Computed values

When InCu4Hf in F-43m is calculated with DFT-r2SCAN, the interband ε2 (3 eV) is 11 and the interband ε2 (5 eV) is 8.1.
When Sn3Ca2SrTe6 in C2/m is calculated with r2SCAN+rVV10, the hole mass (at 21° from [10−1]) is 0.39 m_e and the hole mass (across that direction) is 0.29 m_e.
We ran DFT-r2SCAN on Ti9O2N4 in P-3c1 and found that its mean Bader charge (Ti) is 1.18 e, its mean Bader charge (O) is -1.48 e and its mean Bader charge (N) is -1.92 e.
We ran r2SCAN+rVV10 on Tl2Cr2SnSe6 in C2/m and found that its mean Bader charge (Tl) is 0.59 e, its mean Bader charge (Cr) is 1.27 e, its mean Bader charge (Sn) is 1.37 e and its mean Bader charge (Se) is -0.85 e.